Calculated properties

monoclinic hafnium dioxide (P21/c, #14), interstitial titanium (Ti_i), net magnetization 1 μB (q = +3), 0 μB (q = +2) / HSE06 (remark: the spin is unsure) / ΔQ (+3/+2) 2.94 amu^½ Å / maximum atomic displacement between charge states +3 and +2 0.20 angstrom
reaction Ir(MeCp)(cod)* → Ir(cyclo[C(CH2)CHCHCHCH])(cod)* + H* on Ir(111), cod: 1,5-cyclooctadiene / RPBE//rev-vdW-DF2 (remark: the reactant is unbound in this method, so this means little) / energy barrier for the surface reaction from the adsorbed initial state 0.61 eV
crystalline YF3 (Pnma), etch reaction YF3(s) + 3 HCl(g) → YCl3(g) + 3 HF(g) / RPBE//r2SCAN+rVV10 (remark: only r2SCAN+rVV10 has a lab check's verdict) / total reaction energy per atom removed 2.89 eV
cyclo[C(CH2CH3)(SiI3)CHCHCHCH]/IrSi(011), Si-terminated (axes b < a < c) / rev-vdW-DF2 / adsorption-induced change in zero-point energy -0.01 eV / net Bader charge of the adsorbate -1.13 e / work function shift on adsorption at 1 adsorbate per 1.57 nm² -0.11 eV / top harmonic vibrational frequency of the adsorbed species 3057 cm⁻¹
adlayer of acac on Ni/Si-terminated NiSi(010) (axes b < a < c), 1.16 nm² cell, acac: acetylacetonate / rev-vdW-DF2 / Φ(θ = 0.9 nm⁻²) 4.51 eV / mean atoms-in-molecules (Bader) net charge per adsorbate at 0.9 per square nanometre -2.19 e / Φ(θ = 1.7 nm⁻²) 4.12 eV / mean atoms-in-molecules (Bader) net charge per adsorbate at 1.7 per square nanometre -2.17 e / Φ(θ = 2.6 nm⁻²) 4.00 eV / mean atoms-in-molecules (Bader) net charge per adsorbate at 2.6 per square nanometre -2.02 e
reaction cyclo[CCHCHCHCH]* → CHCHCHCHC* on Si-terminated ZrSi2(021) (axes c < a < b) / harmonic transition-state theory on rev-vdW-DF2 (remark: this method missed its lab check on barriers) / log10 of the forward rate constant in s⁻¹ at 200 °C 4.4 / log10 of the forward rate constant in s⁻¹ at 300 °C 6.0 / log10 of the forward rate constant in s⁻¹ at 400 °C 7.2 / log10 of the reverse rate constant in s⁻¹ at 300 °C 7.8
O-deficient, Sr-doped monoclinic HfO2 (P21/c), 3.12% of cation sites holding Sr and 1.56% of O sites empty for charge neutrality, film constrained in plane to the (001) net of the polar phase, biaxially strained by -2%, own lowest-energy orientation, alloy modeled by one Hf31SrO63 SQS / LDA (remark: not checked against measurements) / min(apc, bpc, cpc) 4.882 angstrom / pseudocubic lattice parameter bpc, with apc ≤ bpc ≤ cpc 5.089 angstrom / long-axis lattice parameter of the pseudocubic cell 5.303 angstrom
zinc-blende SiGe (F-43m), interstitial Pt, an ordered alloy, in the lowest form on its migration path / PBEsol (remark: not checked against measurements) / V_rel (q = 0) 14.8 Å³
one added water molecule (whole or as two hydroxyls) in amorphous In-Zn oxide (In:Zn = 1:3), at a site beside a void where it rests at charge 0 as two hydroxyls, with O bonded to Zn at 2.00 Å, Zn at 2.02 Å, Zn at 2.04 Å, and O bonded to In at 2.16 Å, Zn at 2.21 Å, Zn at 2.26 Å, Fermi level at the conduction band minimum, against water vapour / HISS (remark: a learned potential made the glass; not checked against measurements, and a related check on crystals missed; without dispersion; one site in one model) / formation energy of the defect in the 0 charge state -0.98 eV
electron-induced ion-pair dissociation of gaseous Mn(CO)3 into CO⁺ and Mn(CO)2⁻ / CCSD(T)//ωB97X-D3(BJ) (remark: not checked against measurements; spin-contaminated; a ground state's spin is unsure) / minimum energy thermochemically required for the reaction at 0 K 14.34 eV
InGaZnO4 quenched into the amorphous state at 270 K ps⁻¹, In atom (bonded to 5 O; to 4 O without the defect; 2.79 Å from the defect) at interstitial H (charge -1; as a hydroxyl; nearest metals Ga at 2.5 Å, Zn at 2.6 Å, Ga at 2.6 Å, In at 2.8 Å and Ga at 3.0 Å) / HSE06 on r2SCAN geometries (remark: such values missed their lab check, which had only other elements; a learned potential made the glass; metals trap two of the electrons, and in HSE06 such forms are almost never as stable as charge +1; includes a lasting rearrangement of the glass) / indium-115 quadrupolar coupling C_Q 323 MHz
hydrogenated amorphous silicon nitride (SiN:H) with 20% H (modelled as Si44N62H26), one Xe atom, at one cell's bottleneck, in a ring of 6 Si, 5 N and 1 H atoms, centred 0.79 Å from the nearest atom of the undisturbed glass, closest contact Xe to H 2.36 Å, at the transition state / r2SCAN+rVV10 (remark: the glass is a bond-switching model; bonds of the glass change) / rigid-host harmonic ω_max of the guest 220 cm⁻¹ / 2nd highest harmonic normal-mode frequency of the gas species with the glass network fixed 160 cm⁻¹